Calculated properties

Q: What does HSE06-D3(BJ)//r²SCAN+rVV10 give for the ligand transfer F* + AlCl3 → Cl* + AlFCl2, which hands Cl to a top Si atom (originally bonded to 3 O and 1 F) on amorphous SiO2 with 4.1 F per nm² (1.45 nm² cell) (remark: r2SCAN+rVV10 missed its lab check on barriers; a higher saddle may lie on the way; one patch of a glass that a learned potential made; the surface is metastable, as it has a lower form)?
A: The activation barrier (from the adsorbed state) is 1.11 eV, the transition-state energy (relative to the separated reactants) is 0.17 eV, the reverse barrier (from the adsorbed products) is 0.85 eV and the overall barrier (largest rise from any state to a later one, desorption included) is 1.25 eV.

Task: estimate the rev-vdW-DF2 result for the band of the O-Si stretch of SiH bonded to Hf and two O (one mode per cell) at the reacting site after the step O-H* + SiH3(NSi2H6) → O-SiH3* + disilazane on hydroxylated (-111)-oriented monoclinic HfO2 surface with 2.3 × 10¹⁴ terminal and 2.3 × 10¹⁴ bridging OH per cm² (computational cell 1.3 nm² in area) (remark: not checked against measurements; the product may have lower forms).
Answer: infrared intensity (per cell, field normal to the surface) 40 km/mol